Calculated properties

Formula, Space group, Case, Theory, Remark, Result
"In-Ga-Zn oxide (amorphous, 2:3:1 metal atomic ratio)", -, "24 In atoms, defect-free, quenched sample 7", r2SCAN meta-GGA, "such values missed their lab check, which had only other elements; a learned potential made the glass", mean size of the quadrupole coupling C_Q of ¹¹⁵In (over all) 192 MHz; mean size of the quadrupole coupling C_Q of ¹¹⁵In (over the 12 bonded to 5 O) 210 MHz; mean size of the quadrupole coupling C_Q of ¹¹⁵In (over the 10 bonded to 6 O) 179 MHz
AlSb (space group F-43m) doped with 5.4×10²⁰ cm⁻³ Cd occupying 3.12% of the Al sublattice, -, "periodic array of neutral dopants, at the undoped r2SCAN+rVV10 lattice, no spin-orbit coupling", TASK on r2SCAN geometries, not checked against measurements, shift of the valence band edge on doping (aligned at the host's cores) 0.120 eV; spectral weight kept by the valence band edge 90 %; share of the valence band edge on Cd 2.6 %; shift of the conduction band edge on doping (aligned at the host's cores) 0.048 eV; spectral weight kept by the conduction band edge 98 %; share of the conduction band edge on Cd 0.8 %
gaseous SnF4(C2H4), -, name: (ethylene)tetrafluorotin, r2SCAN-D4//ωB97X-D3(BJ), not checked against measurements; another form is lower in this method, adiabatic electron affinity (the anion is in loosely held pieces) 2.24 eV; anion vertical detachment energy (the anion is in loosely held pieces) 3.83 eV
molybdenite (molybdenum disulfide), "P63/mmc, No. 194", "C_S-Ti_Mo complex, 2H polytype, at the measured lattice, charge 0, atom: S with 1 C at 2.01 Å, 2 Mo at 2.42 Å and 1 Ti at 2.43 Å, 2.0 Å from the defect", r2SCAN ΔSCF, "such values missed their lab check, which had only other elements", initial-state part of the S 2p shift (relative to the perfect crystal) 0.57 eV